DFT results

Compound, Space group, System, Functional, Result
Cu3AsTe4 (11-20), "P6_3mc, hexagonal", slab: large, "BEEF-vdW, on RPBE's structures", adsorption energy ΔE_H calculated with the BEEF-vdW functional 0.16 eV; ΔE_CO* (BEEF-vdW) -0.46 eV; BEEF-vdW adsorption energy difference E_ads(H) − E_ads(CO) 0.62 eV
HfTi2CN2 (01-12), "P3m1, trigonal", -, "BEEF-vdW, on RPBE's structures", adsorption energy ΔE_H calculated with the BEEF-vdW functional 0.08 eV